Computed values

With r²SCAN ΔSCF on r²SCAN+rVV10 geometries, we obtain for a Cl atom (bonded to Ge; accepting an H bond from O; one of 3 alike) of intact adsorbed GeCl4 on surface-hydroxylated m-HfO2(-111) (2.3 OH_t and 2.3 OH_br per nm²) (coverage 0.76 per nm²) (remark: not checked against measurements; at best metastable, as a reacted form is lower) a core-level Cl 2p3/2 binding-energy shift (relative to Cl bonded to Ge in gaseous GeCl4) of -2.97 eV, an initial-state part of the Cl 2p3/2 shift (relative to Cl bonded to Ge in gaseous GeCl4) of -1.65 eV and a final-state (screening) part of the Cl 2p3/2 shift (relative to Cl bonded to Ge in gaseous GeCl4) of -1.32 eV. With r²SCAN ΔSCF on r²SCAN+rVV10 geometries, we obtain for a Cl atom (bonded to 2 La of the surface; accepting an H bond from O) of reacted HCl (split into Cl (on La) and H (on O)) on bare h-La2O3(0001) (coverage 0.83 per nm²) (remark: not checked against measurements; other products may be lower; a little less sure, as it converged slowly) a core-level Cl 2p3/2 binding-energy shift (relative to Cl bonded to H in gaseous HCl) of -4.89 eV and a final-state (screening) part of the Cl 2p3/2 shift (relative to Cl bonded to H in gaseous HCl) of -2.59 eV. Calculations on a Cl atom (bonded to 2 Ga of the surface) of reacted SiH2Cl2 (split into SiH2 (on O) and 2 × Cl (on Ga)) on bare β-Ga2O3(010) (coverage 0.73 per nm²) with HSE06 ΔSCF on r²SCAN+rVV10 geometries (remark: not checked against measurements; the surface is metastable, as it has a lower form; other products may be lower) yield a core-level Cl 2p3/2 binding-energy shift (relative to Cl bonded to Si in gaseous SiH2Cl2) of -0.86 eV. Calculations on a Cl atom (in Cl4Ta; bonded to Ta, and to Ti of the surface; one of 4 alike) of the adsorbed product of the step TaCl5 → TaCl4* + Cl* on bare TiN(100) (coverage 0.86 per nm²) with r²SCAN ΔSCF on r²SCAN+rVV10 geometries (remark: not checked against measurements; the product may have lower forms) yield a core-level Cl 2p3/2 binding-energy shift (relative to Cl bonded to Ta in gaseous TaCl5, a mean over 5 such atoms, after adding the adsorbate-free surface's work function) of -3.76 eV, an initial-state part of the Cl 2p3/2 shift (relative to Cl bonded to Ta in gaseous TaCl5, a mean over 5 such atoms, after adding the adsorbate-free surface's work function) of -1.61 eV and a final-state (screening) part of the Cl 2p3/2 shift (relative to Cl bonded to Ta in gaseous TaCl5, a mean over 5 such atoms, after adding the adsorbate-free surface's work function) of -2.15 eV. Calculations on a Cl atom (bonded to Si) of intact adsorbed SiH3Cl on clean C54-TiSi2(001) (coverage 0.64 per nm²) with r²SCAN ΔSCF on r²SCAN+rVV10 geometries (remark: not checked against measurements; the thin slab distorts; the surface is metastable, as it has a lower form; at best metastable, as a reacted form is lower) yield a core-level Cl 2p3/2 binding-energy shift (relative to Cl bonded to Si in gaseous SiH3Cl, after adding the adsorbate-free surface's work function) of -3.76 eV, an initial-state part of the Cl 2p3/2 shift (relative to Cl bonded to Si in gaseous SiH3Cl, after adding the adsorbate-free surface's work function) of -1.13 eV and a final-state (screening) part of the Cl 2p3/2 shift (relative to Cl bonded to Si in gaseous SiH3Cl, after adding the adsorbate-free surface's work function) of -2.63 eV. With PBEsol ΔSCF on r²SCAN+rVV10 geometries, we obtain for a Cl atom (bonded to Ga of the surface) of reacted AlCl3 (split into AlCl2 (on Ga and N) and Cl (on Ga)) on bare GaN(10-10) (coverage 1.01 per nm²) (remark: not checked against measurements; other products may be lower) a core-level Cl 2p3/2 binding-energy shift (relative to Cl bonded to Al in gaseous AlCl3) of -3.31 eV. With HSE06 ΔSCF on r²SCAN+rVV10 geometries, we obtain for a Cl atom (bonded to Ge of the surface; one of 2 alike) of reacted GeCl4 (split into Cl2Ge (on Ge) and 2 × Cl (on Ge)) on clean Ge(100)-p(2×2) with buckled dimers (coverage 0.78 per nm²) (remark: not checked against measurements; other products may be lower) a core-level Cl 2p3/2 binding-energy shift (relative to Cl bonded to Ge in gaseous GeCl4) of -3.72 eV. Calculations on a Cl atom (bonded to In of the surface) of reacted Cl2 (split into Cl (on In) and Cl (on As)) on pristine In0.5Ga0.5As(110) (coverage 0.69 per nm²) with PBEsol ΔSCF on r²SCAN+rVV10 geometries (remark: not checked against measurements; the alloy is an ordered stand-in; other products may be lower) yield a core-level Cl 2p3/2 binding-energy shift (relative to Cl bonded to Cl in gaseous Cl2) of -5.39 eV. Calculations on a Cl atom (in Cl3Ti; bonded to Ti; accepting 2 H bonds from N; one of 2 alike) of the adsorbed product of the step N-H* + TiCl4 → N-TiCl3* + HCl on AlN(10-10) with 1 ML of NH2 on Al and 1 ML of H on N (1 ML = one per top-layer atom of that element) (coverage 1.08 per nm²) with r²SCAN ΔSCF on r²SCAN+rVV10 geometries (remark: not checked against measurements; the product may have lower forms) yield a core-level Cl 2p3/2 binding-energy shift (relative to Cl bonded to Ti in gaseous TiCl4) of -3.94 eV, an initial-state part of the Cl 2p3/2 shift (relative to Cl bonded to Ti in gaseous TiCl4) of -3.00 eV and a final-state (screening) part of the Cl 2p3/2 shift (relative to Cl bonded to Ti in gaseous TiCl4) of -0.94 eV. With r²SCAN ΔSCF on r²SCAN+rVV10 geometries, we obtain for a Cl atom (bonded to Mo; one of 2 alike) of intact adsorbed MoO2Cl2 on bare zinc-blende ZnS(110) (coverage 0.82 per nm²) (remark: not checked against measurements; less sure, as electrons probably drifted into a level that the hole pulls down) a core-level Cl 2p3/2 binding-energy shift (relative to Cl bonded to Mo in gaseous MoO2Cl2) of -2.23 eV and a final-state (screening) part of the Cl 2p3/2 shift (relative to Cl bonded to Mo in gaseous MoO2Cl2) of -1.73 eV. With RPBE ΔSCF on r²SCAN+rVV10 geometries, we obtain for a Cl atom (bonded to Ti, and to 2 Co of the surface; one of 2 alike) of intact adsorbed TiCl4 on clean (0001) surface of cobalt (coverage 1.19 per nm²) (remark: not checked against measurements) a core-level Cl 2p3/2 binding-energy shift (relative to Cl bonded to Ti in gaseous TiCl4, after adding the adsorbate-free surface's work function) of -2.19 eV. With PBEsol ΔSCF on r²SCAN+rVV10 geometries, we obtain for a Cl atom (in Cl4Mo; bonded to Mo, and to Ir of the surface; one of 3 alike) of the adsorbed product of the step MoCl5 → MoCl4* + Cl* on clean (111) surface of iridium (coverage 0.98 per nm²) (remark: not checked against measurements; the product may have lower forms) a core-level Cl 2p3/2 binding-energy shift (relative to Cl bonded to H in gaseous HCl, after adding the adsorbate-free surface's work function) of -3.28 eV. Calculations on a Cl atom (bonded to Ta; Cl-Ta 2.30 Å; one of 4 alike) of intact adsorbed TaCl5 on (0001) surface of β-Si3N4 with 6.0 F/nm² and 6.0 NH/nm² (coverage 0.67 per nm²) with HSE06 ΔSCF on r²SCAN+rVV10 geometries (remark: not checked against measurements) yield a core-level Cl 2p3/2 binding-energy shift (relative to Cl bonded to Ta in gaseous TaCl5, a mean over 5 such atoms) of -1.39 eV. With PBEsol ΔSCF on r²SCAN+rVV10 geometries, we obtain for a Cl atom (bonded to Si and Ni of the surface) of reacted NbCl5 (split into Cl3Nb (on Ni and Si), Cl (on Si) and Cl (on Ni and Si)) on bare NiSi (010) substrate (Pnma axes, b < a, c) (coverage 0.89 per nm²) (remark: not checked against measurements; the thin slab distorts; the surface is metastable, as it has a lower form; other products may be lower) a core-level Cl 2p3/2 binding-energy shift (relative to Cl bonded to Nb in gaseous NbCl5, a mean over 5 such atoms, after adding the adsorbate-free surface's work function) of -2.79 eV. With r²SCAN ΔSCF on r²SCAN+rVV10 geometries, we obtain for a Cl atom (in Cl3MoO; bonded to Mo, and to 2 Rh of the surface) of the adsorbed product of the step MoOCl4 → MoOCl3* + Cl* on clean (111) surface of rhodium (coverage 1.01 per nm²) (remark: not checked against measurements; the product may have lower forms) a core-level Cl 2p3/2 binding-energy shift (relative to Cl bonded to Mo in gaseous MoOCl4, after adding the adsorbate-free surface's work function) of -2.10 eV, an initial-state part of the Cl 2p3/2 shift (relative to Cl bonded to Mo in gaseous MoOCl4, after adding the adsorbate-free surface's work function) of 0.50 eV and a final-state (screening) part of the Cl 2p3/2 shift (relative to Cl bonded to Mo in gaseous MoOCl4, after adding the adsorbate-free surface's work function) of -2.60 eV. With HSE06 ΔSCF on r²SCAN+rVV10 geometries, we obtain for a Cl atom (bonded to In of the surface) of the adsorbed product of the step HfCl4 → HfCl3* + Cl* on pristine InAs(110) (coverage 0.64 per nm²) (remark: not checked against measurements; the product may have lower forms) a core-level Cl 2p3/2 binding-energy shift (relative to Cl bonded to Hf in gaseous HfCl4) of -3.80 eV.